Computed values

KYbBr3 (Cm) | r2SCAN+rVV10 | electron effective mass for density of states calculations: 0.38 m_e | CB effective density of states at 300 K: 6e+18 cm^-3 | splitting between the lowest and second-lowest conduction bands: 0.85 eV | valence-band hole effective mass: 38 m_e | valence-band density-of-states effective mass: 36 m_e | N_V (300 K): 5.4e+21 cm^-3
orthorhombic ScRhIrGa (Pmmm, #47) | DFT-r2SCAN | Sc 3d partial density of states at the Fermi level per eV per Sc atom: 0.078 | Rh 4d partial density of states at the Fermi level per eV per Rh atom: 0.11 | Ir 5d partial density of states at the Fermi level per eV per Ir atom: 0.12 | Ga 4s partial density of states at the Fermi level per eV per Ga atom: 0.026 | Ga 4p partial density of states at the Fermi level per eV per Ga atom: 0.11
triclinic C28H30MnN4O8 (P-1, #2) | r2SCAN+rVV10 | formation energy per atom: -0.3 eV atom⁻¹
monoclinic MnNi3Ga (C2/c, #15) | DFT-r2SCAN | elastic tensor component C44: 86.7 GPa | elastic tensor component C55: 35.0 GPa | elastic tensor component C66: 97.2 GPa | elastic tensor component C15: 33.3 GPa | elastic tensor component C25: -41.7 GPa | elastic tensor component C35: -5.1 GPa